Ca2PtBi [P4/mmm] | r2SCAN+rVV10 | bare conduction-electron plasma energy Ep: 6.33 eV | lowest unscreened intraband plasma energy over electric-field directions: 3.25 eV | first (lowest) plasmon energy: 11.44 eV | LSPR quality factor −ε′/ε″ (λ = 633 nm): 0.45 | percentage of solar radiation absorbed by an opaque slab: 30 % | T_vis of a 10 nm film: 38 %
YNiAl₂ [Cmcm, orthorhombic] | r²SCAN | bare conduction-electron plasma energy Ep: 3.93 eV | lowest unscreened intraband plasma energy over electric-field directions: 3.07 eV | first (lowest) plasmon energy: 14.77 eV | LSPR quality factor −ε′/ε″ (λ = 633 nm): 0.05 | percentage of solar radiation absorbed by an opaque slab: 44 % | T_vis of a 10 nm film: 24 %
ScAg₂Au [I4̄m2, tetragonal] | r²SCAN | bare conduction-electron plasma energy Ep: 4.89 eV | lowest unscreened intraband plasma energy over electric-field directions: 3.99 eV | first (lowest) plasmon energy: 9.59 eV | LSPR quality factor −ε′/ε″ (λ = 633 nm): 0.23 | percentage of solar radiation absorbed by an opaque slab: 40 % | T_vis of a 10 nm film: 40 %
Pd₆Au₅In [Cmmm, orthorhombic] | r²SCAN | bare conduction-electron plasma energy Ep: 5.84 eV | lowest unscreened intraband plasma energy over electric-field directions: 5.64 eV | LSPR quality factor −ε′/ε″ (λ = 633 nm): 0.44 | percentage of solar radiation absorbed by an opaque slab: 35 % | T_vis of a 10 nm film: 27 % | width of the hyperbolic region: 0.00 eV